{"formula": "Al4N3F3", "sg": "C2, monoclinic", "case": "(1 0 0) slab, 12.2-Å-thick slab", "xc": "PBEsol", "average nearest-neighbor distance [Å]": 1.857, "slab thickness d between the centres of the outermost atoms [Å]": 11.49, "separation of the closest pair of atoms [Å]": 1.799}
{"formula": "Y3Si2I", "sg": "P-3m1, trigonal", "xc": "PET-OMat-S (machine-learned potential)", "B_0 [GPa]": 42}
{"formula": "ordered NaO3I0.25Br0.75", "sg": "R3, rhombohedral", "xc": "MACE-MPA-0 (machine-learned potential)", "transverse sound velocity v_t of the polycrystalline aggregate [km/s]": 2.083, "θ_D^el [K]": 271.5}
{"formula": "AgCu6", "sg": "C2/m, monoclinic", "xc": "EAM (force field)", "modulus of rigidity (Hill average) [GPa]": 41.57, "VRH-averaged elastic modulus E [GPa]": 113.6, "polycrystalline Poisson's ratio ν (Hill average)": 0.366, "isotropic aggregate V_P [km/s]": 4.637, "transverse sound velocity v_t of the polycrystalline aggregate [km/s]": 2.132, "θ_D^el [K]": 306.6}
{"formula": "Si3CGe2", "sg": "Cm, monoclinic", "case": "As-on-C substitution (As_C) (site 2 of 2), 1 out of 6", "xc": "rev-vdW-DF2", "average DOS within approximately ±0.4 eV of the Fermi level [states/eV per atom]": 0.099}
{"formula": "InBiTaSbO8", "sg": "Cm, monoclinic", "xc": "PBEsol", "remark": "doubtful: the cell and its end members may not have kept one structure", "energy of mixing ΔE_mix (reference states: Bi2TaSbO8 and In2TaSbO8, both in space group Cm) [meV per atom]": 20.75}
{"formula": "monoclinic GaTe", "xc": "HSE06@PBE", "theoretical band gap E_g [eV]": 1.32, "lab value": "band gap = 1.66 eV (layered, 300 K)"}
{"formula": "chalcopyrite LiGaTe2", "xc": "PBE", "theoretical lowest direct band-gap energy E_dir [eV]": 1.629, "lab value": "band gap = 2.41 eV (chalcopyrite, single crystal, 298 K)"}
{"formula": "fcc Zr", "case": "(0 0 1) slab, 11.3-Å-thick slab", "xc": "LDA", "average DOS within approximately ±0.2 eV of the Fermi level [states/eV per atom]": 1.863}
{"formula": "CsCrS2", "sg": "R-3m, rhombohedral", "case": "Br-on-S substitution (Br_S), 1 out of 14", "xc": "r²SCAN+rVV10", "net spin magnetic moment per cell [Bohr magnetons]": 22, "maximum local spin moment [Bohr magnetons]": 3.053}
{"formula": "Bi3SbS2TeSe3", "sg": "Cm, monoclinic", "case": "isolated sheet, 1L", "xc": "PBEsol+D3", "remark": "doubtful", "electron affinity (EA) [eV]": 5.01}
{"formula": "MgCdZnO3", "sg": "P3m1, trigonal", "case": "Li-on-Mg substitution (Li_Mg), 1 out of 4", "xc": "PBE", "unit-cell edge length a [Å]": 3.360, "c-axis length [Å]": 8.413, "average distance from the impurity site to the 4 nearest atoms [Å]": 2.055, "change in average atomic volume [%]": -0.390}
{"formula": "alpha-cristobalite-like CO2", "case": "(0 0 1) slab, 9.9-Å-thick slab", "xc": "BLYP", "IP [eV]": 9.10}
{"formula": "ordered GaTe0.5Se0.5", "sg": "P63mc, hexagonal", "case": "isolated sheet, 4 layers thick", "xc": "r²SCAN+D3(BJ)", "remark": "doubtful", "electron band mass [m0]": 0.16}
{"formula": "ordered Ta0.25Nb0.75N", "sg": "Pmm2, orthorhombic", "case": "neutral Ta vacancy (V_Ta), supercell size: 32 atoms", "xc": "r²SCAN", "average outward displacement of the defect's nearest neighbors [Å]": 0.095, "maximum host-atom displacement Δr_max [Å]": 0.130}
{"formula": "CaBrCl", "sg": "P2/m", "xc": "LDA", "remark": "doubtful: it includes the strain energy of another functional's geometry", "energy of mixing ΔE_mix (reference states: CaBr2 and CaCl2, both in space group Pnnm) [meV per atom]": 4.827}
{"formula": "ordered Mg0.5Zn0.5SnO3", "sg": "R3, rhombohedral", "xc": "r²SCAN+D3(BJ)", "formation energy from the elements [eV atom⁻¹]": -2.09}
{"formula": "monoclinic HfO2", "sg": "P21/c, monoclinic", "case": "neutral O vacancy (V_O) (4-fold site), in the hafnium-rich limit, using a cell of 24 atoms", "xc": "PBEsol", "energy of formation [eV]": 1.04}
{"formula": "CdCl2", "sg": "Pnnm, orthorhombic", "case": "(0 0 1) slab, 3.9-Å-thick slab", "xc": "r²SCAN", "IP [eV]": 8.23}
{"formula": "HfZr", "sg": "P-6m2", "case": "(11-20) surface, 6.4 Å film", "xc": "PBE", "vacuum work function [eV]": 3.13}
{"formula": "W2Mo3S3Se7", "sg": "Cm", "case": "neutral W vacancy (next to 2 S and 4 Se), 30-atom cell, from the pure elements", "xc": "PBEsol", "remark": "doubtful: it includes the strain energy of another functional's geometry", "energy of formation [eV]": 5.29}
{"formula": "NaLi7O4", "sg": "P-43m", "xc": "PBEsol", "formation energy from the elements [eV atom⁻¹]": -1.75}
{"formula": "LaYO3", "sg": "P21/m, monoclinic", "xc": "PBE", "formation energy from the elements [eV atom⁻¹]": -3.48}
{"formula": "In2GaAl2As5", "sg": "R3m", "xc": "PBE", "unit-cell edge length a [Å]": 4.182, "c-axis length [Å]": 51.34, "density ρ [g/cm³]": 4.662, "average nearest-neighbor distance [Å]": 2.529, "separation of the closest pair of atoms [Å]": 2.472}
{"formula": "GaAlO3", "case": "isolated sheet", "xc": "PBEsol", "unit-cell edge length a [Å]": 2.974, "out-of-plane distance between the outermost atoms [Å]": 4.418}
{"formula": "TaWMo2Ge4Si4", "sg": "Imm2, orthorhombic", "xc": "PBEsol", "remark": "doubtful: it includes the strain energy of another functional's geometry", "formation energy from the elements [eV atom⁻¹]": -0.33}
{"formula": "Si2N2O", "case": "(110) surface slab, thickness of about 9 Å, with substitution of the outermost N by P", "xc": "LDA", "electron affinity (EA) [eV]": 4.07}
{"formula": "ZnBi", "sg": "Pbca", "case": "(001) surface, 8.3 Å film", "xc": "revPBE+D3(BJ)", "IP [eV]": 3.97}
{"formula": "Cu", "case": "(1 1 1) slab, 16.5-Å-thick slab", "xc": "PBEsol+D3(BJ)", "average DOS within approximately ±0.2 eV of the Fermi level [states/eV per atom]": 0.309}
{"formula": "BiSb3Se3Te3", "sg": "P1, triclinic", "case": "neutral Te vacancy (V_Te) (site 3 of 3), vs. pure elements, 30 atoms/cell", "xc": "PBE+D3", "remark": "doubtful: it includes the strain energy of another functional's geometry", "energy of formation [eV]": 1.41}
{"formula": "TaSnSe4", "sg": "P2/m, monoclinic", "xc": "optB88-vdW", "average DOS within approximately ±0.2 eV of the Fermi level [states/eV per atom]": 0.448}
{"formula": "HgCd2S2Se", "sg": "P3m1, trigonal", "case": "(11-20) slab, 6.3-Å-thick slab", "xc": "PBEsol", "average nearest-neighbor distance [Å]": 2.501, "slab thickness d between the centres of the outermost atoms [Å]": 4.798, "separation of the closest pair of atoms [Å]": 2.451}